Simulation summary

Calculations on a V2CP MAX phase(11-20) slab (4.6 Å thick film) with DFT-PBEsol yield a WF of 4.5 eV. With DFT-PBEsol, we obtain for half-Heusler ScNiSb [#216] a V/N of 18 A^3/atom. Calculations on a quartz-type GeO2(0001) slab (5.6 Å thick film) with DFT (LDA) yield an ionization potential (IP) of 8.3 eV. Calculations on a GaAlAsSb(11-20) slab [#156] (8.3 Å thick film) with DFT-r2SCAN yield an electron affinity (EA) of 3.9 eV. With DFT (LDA), we obtain for a L12 MnNi3(111) slab [#221] (8.1 Å thick film) a magnetic moment per atom of 1.1 Bohr magnetons per atom. Calculations on a GaAlO3(010) slab [#9] (5.6 Å thick film) with DFT-PBE yield an ionization potential (IP) of 7.0 eV. With DFT-PBEsol, we obtain for LaTh3Zn2 [#42] an E_f of -0.1 eV atom⁻¹. Calculations on an In5As3Sb2(100) slab [#119] (6.7 Å thick film) with DFT-PBEsol yield an ionization potential (IP) of 4.6 eV. With DFT-PBEsol, we obtain for a neutral Ge-on-Si antisite defect (site 4 of 5) in Ta2W2Ge3Si5 [#6] (24-atom cell, chemical potentials of the pure elements) a ΔE_f of 0.5 eV. With DFT-PBE, we obtain for a HfTiVN3(010) slab [#44] (8.7 Å thick film) a WF of 2.9 eV. Calculations on corundum-type In2S3 with PET-OMAD-S+D3(BJ) (machine-learned potential) yield an E_f of -0.7 eV atom⁻¹. As measured, In2S3 (I41/amd) has a formation enthalpy of -355.6 kJ/mol, or -0.7371 eV/atom (298 K). Calculations on an InAl2P3(010) slab [#44] (11.9 Å thick film) with DFT-PBE (remark: doubtful: it includes the strain energy of another functional's geometry) yield a surface energy σ of 0.9 J/m2. With DFT (LDA), we obtain for a neutral Sb monovacancy in Sb2Te3 [#166] (in the antimony-rich limit, using a cell of 35 atoms) (remark: doubtful: it includes the strain energy of another functional's geometry) a ΔE_f of 1.4 eV. Calculations on LiBiO3 [#167] with MACE-MPA-0 (machine-learned potential) yield a V/N of 12 A^3/atom. Calculations on a neutral In-on-Ga antisite defect in InGaAlAs3 [#156] (periodic cell with 24 atoms) with DFT-HSE06 yield a calculated max. energy gap near E_F of 0.954 eV and a calculated energy gap between occupied and unoccupied states of 0.954 eV. Calculations on Sb on the Ge site (next to 4 Ge) in Ge2Si3 [#12] (1 of 12 replaced) with r2SCAN+rVV10 (remark: doubtful: it includes the strain energy of another functional's geometry) yield an energy of substitution of 1.2 eV. With RPBE, we obtain for Ge3As4 [#215] a bulk modulus B of 43 GPa. With WC, we obtain for a neutral In vacancy in InGaSbAs [P3m1] (36-atom cell, from the pure elements) (remark: doubtful: it includes the strain energy of another functional's geometry) a ΔE_f of 3.0 eV. With DFT (LDA), we obtain for InS [#58] a calculated max. energy gap near E_F of 1.246 eV and a calculated energy gap between occupied and unoccupied states of 1.246 eV. Measurements on InS (Pnnm) find a band gap of 1.9 eV (orthorhombic). Calculations on a neutral interstitial O atom in HfZrS3Se [#156] (periodic cell with 24 atoms) with HSE06@PBE yield a calculated max. energy gap near E_F of 1.403 eV and a calculated energy gap between occupied and unoccupied states of 1.403 eV. With DFT (LDA), we obtain for a neutral O monovacancy in low cristobalite (SiO2) (in the oxygen-rich limit, using a cell of 24 atoms) a ΔE_f of 5.6 eV. With SevenNet-l3i5 (machine-learned potential), we obtain for a (010)-oriented surface of sinoite (Si2N2O) (8.3 Å thick film) a surface energy σ of 2.1 J/m2. With PET-OMat-S (machine-learned potential), we obtain for a Ga2AlAsSb2(100) slab [#44] (6.4 Å thick film) a surface energy σ of 0.5 J/m2. With PET-OMAD-S (machine-learned potential), we obtain for Pb on the In site in CuInSe2 [#115] (1 of 8 replaced) an energy of substitution of 0.9 eV.